DFT results

According to DFT-r2SCAN, trigonal H2 Np2 S1 Te1 (space group P-3m1) has a V/N of 18.8 Å³/atom.

At the DFT-r2SCAN level, tetragonal Au12 Cu3 In1 (space group P4/mmm) shows a V/N of 16.7 Å³/atom.

At the DFT-r2SCAN level, monoclinic Au1 Hf1 Sc1 (space group C2/m) shows a V/N of 20.6 Å³/atom.

According to DFT-r2SCAN, orthorhombic Mo2 Ta1 W1 (space group Imm2) has a V/N of 16.2 Å³/atom.

According to DFT-r2SCAN, monoclinic Au2 Mn1 Zn6 (space group C2/m) has a V/N of 14.9 Å³/atom.

According to r²SCAN+U, triclinic Cu1 Ni2 O6 Te1 (space group P1) has a V/N of 10.5 Å³/atom.

According to DFT-r2SCAN, ScNb4Mn5 (space group P4/mmm) has a V/N of 15.4 Å³/atom.

According to r²SCAN+rVV10, monoclinic Ge1 K1 S1 Te2 Tl1 (space group C2/m) has a V/N of 32.9 Å³/atom.

According to DFT-r2SCAN, hexagonal Ga3 Ni2 Zr1 (space group P6/mmm) has a V/N of 14.4 Å³/atom.

According to DFT-r2SCAN, orthorhombic As1 Au1 Mg2 (space group Amm2) has a V/N of 19.3 Å³/atom.

According to DFT-r2SCAN, tetragonal Pd1 Rh2 Ti1 (space group P4/mmm) has a V/N of 14.2 Å³/atom.

At the r²SCAN+U level, orthorhombic Fe1 O4 Zn3 (space group Amm2) shows a V/N of 12.0 Å³/atom.